Computed values

We ran MACE-MPA-0 (machine-learned potential) on a neutral vacant Cr site in Cr-Pt-Ni compound CrPt₆Ni [P4/mmm, #123] (32-atom supercell, referenced to the pure elements) and found that its formation energy is 1.7 eV. When N at the O position (next to 1 Ti) in Sr₃Ti₂O₆ (strontium titanium oxide) [I4/mmm, #139] (16.7% N-doped) is calculated with PBEsol, the density of states N(E) averaged over approximately EF ± 0.4 eV is 0.282 states/eV per atom. We ran r2SCAN on a neutral Y vacancy in Y2Ni4ZnAs3 [P-4m2] (30-atom cell, from the pure elements) and found that its formation energy is 4.2 eV. When a neutral vacant Al site in Al₃CuNiPdZr₃ [P6̄, #174] (periodic cell with 27 atoms) is calculated with r2SCAN, the density of states N(E) averaged over approximately EF ± 0.4 eV is 0.642 states/eV per atom. We ran r2SCAN+rVV10 on a neutral Tl-on-Zn antisite defect in LiTlZnSe₂ (lithium thallium zinc selenide) [C2/m, #12] (30-atom supercell, referenced to the pure elements) and found that its formation energy is 1.6 eV. When PbSO [P2₁3, #198] is calculated with r2SCAN, the theoretical density is 7.849 g cm⁻³, the mean nearest-neighbour distance is 2.406 angstrom, the unit-cell edge length a is 6.000 angstrom, the average bond length from O to its 3 closest atoms is 2.218 angstrom and the average bond length from S to its 3 closest atoms is 2.787 angstrom. When the (101̄0) surface plane of V₂ZnN (vanadium zinc nitride) [P6₃/mmc, #194] (t_film = 7.4 Å) is calculated with r2SCAN, the work function is 4.2 eV. We ran WC on the (101) surface of Ca3Al2O6 [I4/mmm] (7.2 Å film) and found that its electron affinity is 2.0 eV.